Calculated properties

PBEsol gives CoNb in P6̄m2 a density of 9.092 g/cc, a mean distance to the closest neighbouring atom of 2.640 angstrom, a lattice parameter a of 2.757 angstrom, a unit-cell parameter c of 4.213 angstrom and a ⟨d⟩ from the Nb site to its 6 NNs of 2.640 angstrom.
PBEsol gives HgBe₇Se₆Te₂ in Amm2 a density of 5.322 g/cc, a mean distance to the closest neighbouring atom of 2.267 angstrom, a lattice parameter a of 3.779 angstrom, a b-axis length of 15.13 angstrom, a unit-cell parameter c of 10.84 angstrom and a ⟨d⟩ from the Be site to its 4 NNs of 2.293 angstrom.